CdHg3Se4 [P-43m] was studied in LDA, where its calculated band gap equals 0.00 eV.

ordered Sn₀.₅Ge₀.₅Se [R-3m] (biaxial ε∥ = -1.2%, (0001) plane) was studied in HSE06, where its calculated band gap equals 0.00 eV.

Within PBEsol, AlCo [C2/m] (without spin polarization) is found to have a calculated band gap of 0.00 eV. Experiment gives AlCo (Pm-3m) a band gap of 0 eV (metallic, no gap).

Within SCAN, Cu₄TlSe₃ [P4/mmm] is found to have a calculated band gap of 0.00 eV.

Within PBEsol+D3(BJ), AlB₃N₄ [Imm2] (1.5 GPa) is found to have a calculated band gap of 3.02 eV.

Within r2SCAN, W2C [P-31m] (-2.25% biaxial strain in the (0001) plane) is found to have a calculated band gap of 0.00 eV. Measurements on unstrained W2C (hexagonal) find a band gap of 0 eV (a metal, no gap).

Within HSE06@PBE, ordered KTa₀.₅Nb₀.₅O₃ [P-31c] is found to have a calculated band gap of 5.80 eV. Experiment gives KTa0.5Nb0.5O3 (alloy) a band gap of 3.6 eV.

Within LDA, Al₇Cu₄CoIr₄ [Cmm2] (biaxial ε∥ = -0.75%, (100) plane) is found to have a calculated band gap of 0.00 eV.